r2SCAN run on tetragonal VPt₄Ni₃ (I4/mmm), neutral interstitial O, supercell of 32 atoms (remark: doubtful) finished: maximum atomic displacement in the host lattice = 0.307 Å
r2SCAN run on tetragonal Zr₂CuAs₄ (P4̄m2), neutral interstitial Kr, supercell of 28 atoms finished: D(E) averaged from about 0.4 eV below to about 0.4 eV above EF = 0.264 states/eV per atom
r2SCAN run on orthorhombic IrIn₂O₆ (Pnnm) finished: a-axis length = 4.976 Å, cell length b = 5.472 Å, cell length c = 8.704 Å
rMS-RPBEl run on cubic LaNiBi(110) (F4̄3m), film 9.4 angstroms in thickness finished: CBM depth below vacuum = 2.69 eV
PBEsol run on cubic MoMnFeAl (F4̄3m) finished: lowest zone-centre optic mode frequency (negative when imaginary) = 193.1 cm-1
PBEsol run on trigonal Mg₂Cd₄Se₅Te (P3m1) finished: theoretical largest energy gap near the Fermi level = 0.248 eV, theoretical energy gap between occupied and unoccupied states = 0.248 eV
HSE12 run on rhombohedral La₂PtAl(112̄0) (R3m), film 11.3 angstroms in thickness (remark: doubtful: it includes the strain energy of another functional's geometry) finished: surface energy = 1.10 J m⁻²
PBEsol run on GaAsO4 (C2221) finished: formation energy per atom = -1.52 eV/atom [experiment: GaAsO4 (P3121): formation enthalpy -240.6 kcal/mol, or -1.739 eV/atom (298 K)]
PBEsol run on monoclinic Pd₄AuSn(100) (C2/m), film 4.2 angstroms in thickness finished: D(E) averaged from about 0.2 eV below to about 0.2 eV above EF = 0.776 states/eV per atom
rev-vdW-DF2 run on Zr6Sn2O (P4/mnc), Hf substituting for Zr (13-fold site), 1 in 24 finished: D(E) averaged from about 0.4 eV below to about 0.4 eV above EF = 0.693 states/eV per atom
WC run on monoclinic W₄Mo₃ (C2/m), neutral W monovacancy (site 1 of 2), 28-atom supercell, Mo-rich conditions (remark: doubtful: it includes the strain energy of another functional's geometry) finished: energy of formation = 3.62 eV
r2SCAN+rVV10 run on hexagonal TaNiGa(101̄0) (P6̄2m), film 5.4 angstroms in thickness finished: work function = 4.33 eV
r2SCAN run on hexagonal BaCaAs₂(112̄0) (P6̄m2), film 7.1 angstroms in thickness (remark: doubtful: the cells may differ in a second way, such as a distortion that only some of them made, so their differences needn't come from the stated change) finished: average distance from each atom to its closest neighbor = 2.785 Å, extent of the slab's atomic coordinates along the surface normal = 5.258 Å
SOGGA run on 1T-platinum ditelluride, substitutional Sn on the Te site, with 8.33% tin finished: D(E) averaged from about 0.4 eV below to about 0.4 eV above EF = 0.346 states/eV per atom
LDA run on tetragonal SrZn₂InGa(100) (I4mm), film 6.6 angstroms in thickness finished: work function = 3.27 eV
HSE06 run on MgPd₆Ga₈, thin film exposing the (101̄1) face, film thickness ~12 Å, plane indexed on the ordered lattice, In replacing the outermost Ga atoms finished: work function = 4.26 eV